Computed values

| formula | symmetry | case | method | remark | result |
|---|---|---|---|---|---|
| gaseous Zr(NMe2)3 | - | name: tris(dimethylamido)zirconium | binary-encounter-Bethe (BEB) theory on G0W0 levels//ωB97X-D3(BJ) | not checked against measurements | electron-impact ionization rate constant (Maxwellian EEDF, Te = 2 eV) 3.1e-15 m³/s; electron-impact ionization rate constant (Maxwellian EEDF, Te = 3 eV) 1.4e-14 m³/s; electron-impact ionization rate constant (Maxwellian EEDF, Te = 5 eV) 6.2e-14 m³/s; electron-impact ionization rate constant (Maxwellian EEDF, Te = 10 eV) 2.6e-13 m³/s |
| N2 molecule at an interstitial site in amorphous InGaZnO with an In:Ga:Zn ratio of 1:1:2 | - | void-adjacent site where it sits as molecular N2 in charge state 0, neither N bonded to a metal, EF at the CBM, relative to N2 gas | DD-PBE0 | a learned potential made the glass; not checked against measurements; without dispersion; one site in one model | E_form, charge state 0 0.93 eV |
| GeSe in the amorphous state | - | reaction Ge-Se + CH3OH → Ge-OCH3 + H-Se of one molecule with one Ge-Se bond, at one 2.41 Å bond picked for a low transition state and for a low product, with the attacked Ge bonded to 1 Se and 3 Ge, and the leaving Se to 2 Ge at an angle of 113° to the bond | r²SCAN+rVV10 | this method missed its lab check on reaction energies; a learned potential made the glass; the attacked bond doesn't fully break | net reaction energy E_rxn (reference: molecule in vacuum and empty glass matrix, negative values favorable) 0.45 eV |
| alpha-calcium difluoride | - | gold replacing calcium | hybrid DFT (HSE06) | - | ZPL position for electron capture by a center of charge 0 5.19 eV; relaxation energy for electron capture in charge state 0 2.29 eV; mean phonon energy ħω for electron capture at q = 0 48 meV; lower bound on the electron–phonon coupling strength (Huang–Rhys S) for electron capture at defect charge 0 47.6; classical energy barrier to non-radiative electron capture by the defect in charge state 0 0.92 eV; Eem (radiative e⁻ capture, initial charge 0) 2.90 eV |
| As on Ga's site near the interface of Al2O3 on As-terminated In0.5Ga0.5As(001) | - | 5.4 Å into the In0.5Ga0.5As from interface 2, the lower As-terminated (001) face of In0.5Ga0.5As against Al2O3, at a site bonded to 4 As | hybrid DFT (HSE06) | one site in one model; one charge is only metastable; not converged with the cell's size; this method missed its lab check | ε(0/-2) − E_VBM, In0.5Ga0.5As 0.88 eV; CTL (0/-2) depth below the In0.5Ga0.5As CBM -0.36 eV; Fermi level above the amorphous Al2O3 VBM at which charge states 0 and -2 have equal formation energy 4.47 eV; depth of the (0/-2) defect level below the conduction band edge of amorphous Al2O3 0.97 eV; ε(-1/-2) − E_VBM, In0.5Ga0.5As 0.66 eV; CTL (-1/-2) depth below the In0.5Ga0.5As CBM -0.14 eV |
| clean α-Al2O3(0001) | - | C atom (bonded to 3 H and N; C-N 1.45 Å; one of 8 alike) of intact adsorbed Ta(NMe2)5, at a coverage of 0.73/nm² | r²SCAN ΔSCF on r²SCAN+rVV10 geometries | not checked against measurements; partly dissociated, with a bond stretched by over 18%; at best metastable, as a reacted form is lower | core-level C 1s binding-energy shift relative to C bonded to 3 H and N in gaseous Ta(NMe2)5 -0.04 eV; initial-state part of the C 1s shift (relative to C bonded to 3 H and N in gaseous Ta(NMe2)5) 1.05 eV; final-state (screening) part of the C 1s shift (relative to C bonded to 3 H and N in gaseous Ta(NMe2)5) -1.09 eV |
| Ag substituting for one Mo atom at a depth of 5.2 Å in Mo(111) | - | - | rev-vdW-DF2 | - | vertical position of Ag above the clean surface's outermost atoms -5.12 angstrom; displacement Δr of Ag from its nominal lattice site 0.07 angstrom; closest silver–molybdenum contact distance 2.71 angstrom; Ag Bader charge -0.61 e; maximum host-atom displacement 0.09 angstrom |
| the transition state of the gas-phase ligand exchange WO2Cl2 + In(CH3)3 → WO2(CH3)Cl + In(CH3)2Cl | - | singlet path | ωB97X-D3(BJ) | - | length of the developing indium–chlorine bond 3.92 angstrom; forming-bond In-Cl Mayer BO 0.00 |
| clean (100) facet of TiN | - | ordered monolayer of the phosphonic acid C12H24F3O3P (R-PO(OH)2 → RPO3H* + ½ H2, R = 12,12,12-trifluorododecyl), coverage 3.2 molecules nm⁻², 2 per surface cell | rev-vdW-DF2 | this kind of calculation missed its lab check | d_SAM (top uncoated-surface atom to top adsorbate atom, excl. H) 13.2 angstrom |
| cubic yttrium sesquioxide | Ia-3 | defect pair of nitrogen replacing oxygen and aluminum replacing yttrium, charge-state-specific ground-state geometry | DD-r²SCAN | not checked against measurements | lowest eigenvalue of the elastic dipole tensor in charge state -1, with the Fermi level at the VBM (positive for lattice expansion) -11.8 eV; elastic dipole tensor, middle principal component, q = -1, EF at VBM, positive if the defect expands the lattice -10.2 eV; largest elastic dipole eigenvalue at charge -1, Fermi energy at the valence-band maximum (positive if the lattice expands) -7.1 eV |
| aqueous cleavage of the Si-O bond of SiF-O at a bridgehead of the cage Si(OSiH2O)3SiH (a cluster model of SiO2) by HF with H3O⁺ | - | extra explicit H2O: 3, etchant: 1 mol/L, preassociated, mechanism: associative | ωB97M-V/C-PCM//B3LYP-D4 | this method missed its lab check; in ωB97M-V/SMD it lies below a neighboring minimum, so is no barrier from that side | G(TS2) − G(separated reactants) for H transfer at 25 °C 61.5 kJ mol⁻¹; G_rel of the 3rd TS (Si-O bond-breaking step, T = 25 °C, zero at isolated reactants) 51.8 kJ mol⁻¹ |
| reaction Sc(Me-amd)Cp2(g) + SiH4(g) → ScSi(s) + 5/2 CpH(g) + 3/2 HCN(g) + 13/4 H2(g) + 1/4 N2(g) | - | Me-amd: N,N'-dimethylacetamidinate | rev-vdW-DF2 | this method missed its lab check, putting depositions too far uphill | ΔEel for the reaction 5.86 eV; reaction free energy ΔG(T = 200 °C, pi = 1 bar for each gas) 1.70 eV; reaction free energy ΔG(T = 300 °C, pi = 1 bar for each gas) 0.96 eV; reaction free energy ΔG(T = 400 °C, pi = 1 bar for each gas) 0.22 eV |
| CHCHCCHCHC* → CHCCHCHC* + CH* on Pt(111) | - | - | harmonic transition-state theory on RPBE//rev-vdW-DF2 | - | log10 k_fwd (s⁻¹) at 200 °C 1.5; log10 k_fwd (s⁻¹) at 300 °C 3.5; log10 k_fwd (s⁻¹) at 400 °C 4.9; log₁₀(k_−1/s⁻¹), reverse step, per site with θ = 1 for each reacting adsorbate, T = 300 °C 1.8 |
| single H atom on a freestanding h-BN monolayer with one N vacancy | - | at the saddle point for crossing the sheet, with one of the relaxed defect's two inequivalent sides defined as upper | HSE06-D3(BJ) on r²SCAN+rVV10 geometries | - | calculated band gap at Γ for a periodic sheet of 71 atoms 3.62 eV |
| amorphous HfSiO4 | - | reaction Hf-O + H2S → Hf-SH + H-O of one molecule with one Hf-O bond, at one 1.97 Å bond picked for a low product, with the attacked Hf bonded to 6 O, and the leaving O to 2 Hf at an angle of 107° to the bond, at the transition state | r²SCAN+rVV10 | a learned potential made the glass; other bonds change too; the attacked bond doesn't fully break | Bader atomic charge Q of the attacked hafnium centre 2.65 e; q_Bader(leaving O) -1.21 e; q_Bader(S of the molecule) -0.54 e; net Bader charge on the transferring H 0.38 e |
| lithium and titanium co-doped zinc blende GaN, 2.08 at.% Li and 4.17 at.% Ti on the cation sublattice | - | 0 GPa, Ga45Ti2LiN48 quasirandom supercell, single configuration | DFT (r2SCAN) | not checked against measurements | a-axis lattice parameter 4.505 angstrom |
| reaction Ru(EtCp)(dmpd)* → Ru(CH3C(CH2)CHC(CH2)CH2)(EtCp)* + H* on Ru(10-15) precovered with 5.9 CO per nm² | - | 1.69 nm² cell, dmpd: 2,4-dimethylpentadienyl | r²SCAN+rVV10//rev-vdW-DF2 | the same calculation in rev-vdW-DF2 missed its lab check on clean surfaces' barriers | activation energy from the adsorbed reactant 0.68 eV |
| pristine Al(111) | - | B atom (in B2H5; bonded to 4 H and B) of the adsorbed product of the step B2H6 → H* + B2H5* (B2H6 dissociates at its B-H bond), at a coverage of 0.91/nm² | r²SCAN ΔSCF on r²SCAN+rVV10 geometries | its lab check passed, but had no case like this; the product may have lower forms | EB(B 1s) (EF = 0, calibrated to one experimental line) 189.51 eV |
| trimolybdenum silicide | Pm-3n | yttrium diffusion by exchange with a vacancy, substituting for Mo, as a complex with a vacant Mo site | optB86b-vdW on r²SCAN geometries | not checked against measurements; activation energies built on it missed their lab check | activation energy for migration in the [010] direction 4.25 eV; upper-bound activation energy for migration in three dimensions 4.31 eV; highest saddle-point energy for solute jumps, relative to the most stable solute–vacancy pair 4.25 eV |
| amorphous In-Ga-Zn-O (In:Ga:Zn = 4:1:1) | - | O atom (bonded to 1 In, 1 Ga and 2 Zn; 2.55 Å from the defect) at an O vacancy holding one H (charge -1; as H on metal; the missing O was bonded to 3 In and 1 Zn; nearest metals In at 1.9 Å, Zn at 2.2 Å, In at 2.3 Å, In at 2.5 Å and Ga at 3.2 Å) | HSE06 on r²SCAN geometries | such values missed their lab check; a learned potential made the glass; it may ionize in a larger cell; metals trap two of the electrons, and in HSE06 such forms are almost never as stable as charge +1; the sign means little, as η is near 1 | ¹⁷O NMR quadrupolar coupling parameter C_Q -2.59 MHz |
| [La(C6H5O2)(H2O)8]²⁺ = [La(C6H4O2)(H2O)7]⁺ + H2O + H⁺ (aqueous) | - | ligand, in any protonation state: catecholate | ωB97M-V/C-PCM//B3LYP-D4 with no outer waters and a literature proton hydration energy | the same calculation in ωB97M-V/SMD missed its lab check | −log Ka at 25 °C 2.0 |
| amorphous indium gallium oxide with an atomic In:Ga ratio of 1:2 | - | O atom (bonded to 3 Ga; 3.51 Å from the defect) at interstitial H (charge -1; as a hydroxyl; nearest metals Ga at 2.4 Å, In at 2.6 Å, Ga at 2.7 Å, Ga at 2.8 Å and Ga at 3.1 Å) | DFT (r2SCAN) | not checked against measurements; a learned potential made the glass; metals trap two of the electrons, and in HSE06 such forms are almost never as stable as charge +1; includes a lasting rearrangement of the glass; without the cell's charged background, about 0.2 eV higher per unit of positive charge; with the core hole its sign may differ | initial-state contribution to the O 1s binding energy shift from the average over O atoms in the defect-free film 0.14 eV; O 1s binding energy shift in the initial-state approximation, relative to the same atom without the defect 0.10 eV |
| silicon (100) surface in the 2×1 reconstruction with one hydrogen atom bonded to each dimer atom | - | F atom (bonded to Ta; F-Ta 1.87 Å; one of 4 alike) of intact adsorbed TaF5, at a coverage of 0.85/nm² | r²SCAN ΔSCF on r²SCAN+rVV10 geometries | not checked against measurements | initial-state part of the F 1s BE shift, referenced to F bonded to Ta in gaseous TaF5, mean over 5 such atoms -0.85 eV |
| O vacancy near the SiO2/4H-SiC(1-100) interface | - | distance to interface 1 = 2.0 Å, in a-SiO2, Si coordination number 2 | TASK | one site in one model; shallow levels aren't counted; a nearby site is lower; a lower state of another sort isn't counted; the carrier is trapped on other atoms nearby | thermodynamically stable charge state with EF at the 4H-SiC valence band maximum 0.00 e; defect charge state with the Fermi level at the conduction band edge of 4H-SiC -1 e |
| a shorted capacitor of wurtzite Al0.67Sc0.33N (0001) between Ti-ended TiN(111) electrodes | - | 8 cation planes thick, ordered alloy with zigzag chains of the rarer cation, rock-salt TiN strained to fit the film, single domain, with Si in place of all the outermost cations at its top interface, polarized away from the top interface | RPBE on r²SCAN+rVV10 geometries | the same calculation in HSE06 missed its lab check; the electrode is strained by up to 5.6%; an interface reacted; carriers spilled into the film in r2SCAN+rVV10, so barriers and fields reflect a pinned band edge, not the interface | Schottky barrier for electrons ΦBn (P away from the contact) -0.41 eV; electron barrier Φe at the interface with positive bound polarization charge 1.74 eV; hole injection barrier at the electrode from which the polarization points away 3.59 eV; depth of the valence-band maximum below the electrode Fermi level (P toward the interface) 1.45 eV |
| Ta-doped Σ7(111) twist grain boundary in fcc Cu | - | one solute per 1.16 nm² of boundary area | RPBE | the same calculation in r2SCAN missed its lab check | segregation energy at the most stable site, relative to a substitutional site in bulk Cu (negative = favorable segregation) -0.23 eV |
| amorphous In-Ga-Zn-O (In:Ga:Zn = 3:1:1) | - | Ga atom (with a share of the trapped electrons; neighbours O at 1.91, 1.91 and 2.01 Å; nearest metal In at 2.86 Å; 1.44 Å from the defect) at an O vacancy with one H 2.9 Å away (charge -1; as H on metal; the missing O was bonded to 2 In, 1 Ga and 1 Zn; the metals nearest to the vacant site are Ga at 1.4 Å, In at 2.0 Å, In at 2.2 Å, Zn at 2.4 Å and Ga at 3.2 Å) | LAK ΔSCF on r²SCAN geometries | not checked against measurements; a learned potential made the glass; the structure isn't a minimum in HSE06; it may ionize in a larger cell; metals trap two of the electrons, and in HSE06 such forms are almost never as stable as charge +1; without the cell's charged background, about 0.2 eV higher per unit of positive charge | Ga 2p core-level shift (CLS) from the mean Ga binding energy in the pristine film -0.54 eV |
| (0001)-oriented hexagonal La2O3 with a hydroxylated surface (OH coverage: 10.0 nm⁻²) | - | band of the O-H stretch of weakly hydrogen-bonded OH bonded to three La (2 modes per cell) at the reacting site after the step O-H* + MoO2Cl2 → O-MoO2Cl* + HCl, cell area 1.2 nm² | DFT (PBEsol) | such values missed their lab check in r2SCAN+rVV10; one of several forms of this termination; the product may have lower forms | harmonic freq. (intensity-weighted avg.) 3608 cm-1 |
| interstitial hydrogen near the interface between amorphous La2O3 and the underlying amorphous SiO2 | - | z = 1.8 Å into a-La2O3 (z = 0 at interface 2), nearest bonded atoms 1 O at q = +1 and 3 La at q = -1 | hybrid DFT (HSE06) | one site in one model; a metastable level; includes a wider rearrangement of the stack; the H stays a proton, with its electrons on the stack's own atoms; not converged with the cell's size; this method missed its lab check | Fermi level above the amorphous La2O3 VBM at which charge states +1 and 0 have equal formation energy 4.08 eV; depth of the (+1/0) defect level below the conduction band edge of amorphous La2O3 0.65 eV; Fermi level above the amorphous SiO2 VBM at which charge states +1 and 0 have equal formation energy 6.21 eV; depth of the (+1/0) defect level below the conduction band edge of amorphous SiO2 1.26 eV |
| aqueous cleavage of the Hf-N bond of Hf(NH2)3-NHHf(NH2)3 (a cluster model of a nitrogen-rich nitride of Hf) by F⁻ | - | extra explicit waters: 3, etchant: 1 M, path: new group binds to the metal first | LC-ωPBE-D3(BJ)/SMD//B3LYP-D4 | this method missed its lab check; another path, with a much lower barrier, may be taken instead; the metal has fewer neighbors than in many solids, so may react far more easily than its film; the metal may hold too few waters; ωB97M-V's barriers on metals are below measured ones; forms with a further bridge, which can be much lower, were left out | largest free energy barrier at 25 °C measured from the reactants or any preceding minimum 57.2 kJ mol⁻¹; log10 of the per-bond transition state theory rate in s⁻¹ at 25 °C in 1 M etchant 2.8 |
| CaTiO3 (perovskite, 8 f.u. cell, 6 Pb in place of Ca) | - | one quasi-random cell, stress-free, space group Pmm2 | DFT (PBEsol) | not checked against measurements; functionals give different forms of the perovskite cell | lowest zone-centre optical mode frequency (40-atom cell, LO–TO splitting neglected) 53 cm-1; highest Γ-point optical phonon frequency (40-atom cell, without LO-TO splitting) 848 cm-1 |
| one Sr atom on free-standing monolayer 1H-MoTe2 with one Te vacancy in the upper face | - | where it lands from above | r²SCAN+rVV10 | this method missed its lab check | height relative to the layer mid-plane (negative below) 2.68 angstrom |